α-quartz SiO$_{2}$(0001) covered with geminal silanols at a density of 9.7 nm⁻², band of the bend of OH bonded to Si (3 modes per cell) at the reacting site before the step O-H* + SiMe3(NMe2) → O-SiMe3* + HNMe2, 1.4 nm² cell
functional: r²SCAN+rVV10
remark: such values missed their lab check in r2SCAN+rVV10
lowest harmonic frequency in the band: 1018 cm-1
max. harmonic freq. in the band: 1051 cm-1

the gas-phase dissociation VCp(OH) → V(OH) + Cp
functional: B2GP-PLYP-D3(BJ)//ωB97X-D3(BJ)
remark: not checked against measurements
D_0: 4.69 eV

one Ga atom on suspended single-layer 1H-MoSe$_{2}$ with a vacancy cluster of one Mo plus three nearest-neighbour Se atoms, cut from the top face, where it lands from below
functional: r²SCAN+rVV10
remark: this method missed its lab check
z coordinate relative to the sheet's mid-plane: -2.69 Å

W diffusion along the Σ13 (31-40)[0001] symmetric tilt grain boundary in hcp Ru
functional: r2SCAN
remark: this method missed its lab check; may depend on the cell's width
E$_{m}$(W_i) along [5$\bar{7}$20], interstitial or interstitialcy: 2.25 eV

amorphous In-Zn oxide (In:Zn = 2:1), O atom (of a hydroxyl; neighbours In at 2.13 Å (which has 6 O), In at 2.16 Å (6 O); H at 0.992 Å; 0.99 Å from the defect) at interstitial H (charge +1; as a hydroxyl; nearest metals In at 2.6 Å, In at 2.7 Å, In at 3.0 Å, In at 3.1 Å and In at 3.1 Å), 1 eV broadening, energy scale calibrated to ZnO's measured peak
functional: r²SCAN with half a core hole
remark: not checked against measurements; a learned potential made the glass; includes a lasting rearrangement of the glass
oxygen K-edge photoabsorption cross section at peak 1 of 2: 0.66 Mb
maximum cross-section σ$_{max}$ of O K-edge absorption peak 2 of 2: 1.66 Mb

Cr at the Ru(0001)/TiN(111) coincidence interface with Ti-terminated TiN, one solute atom per 1.01 nm², matched at 16:13 surface cells, rotated by 13.9°, TiN strained by 0.3% and 0.3%
functional: PBEsol
remark: the same calculation in r2SCAN missed its lab check; an idealized interface, with no sites tried inside the TiN; the conductor would break within itself first
Rice-Wang strengthening energy per solute atom (positive = strengthening, negative = embrittling), solute remaining on the TiN surface: 1.54 eV

O vacancy near the interface of amorphous SiO$_{2}$ on monolayer MoS$_{2}$, 2.5 Å into the amorphous SiO2 from interface 1, total charge 0, reaction: Si-Si + HCl → Si-Cl + H-Si
functional: HISS + transition-state theory with a kT/h prefactor
remark: one path at one site in one model; not checked against measurements
log10(k$_{forward}$ [s⁻¹]), ZPE included, at 125 °C: 0.8
log10(k$_{forward}$ [s⁻¹]), ZPE included, at 400 °C: 6.0
log10 k_−1 (k_−1 in s⁻¹, reverse step, ZPE-corrected) at 125 °C: -26.7
log10 k_−1 (k_−1 in s⁻¹, reverse step, ZPE-corrected) at 400 °C: -10.3

F atom adsorbed on the Co/Si-terminated (110) surface of CoSi$_{2}$
functional: r²SCAN+rVV10//rev-vdW-DF2
remark: the same calculation in rev-vdW-DF2 missed its lab check
adsorption energy (negative values indicate binding): -4.98 eV
formation energy ΔE$_{f}$ with respect to gaseous HF and H$_{2}$: -1.30 eV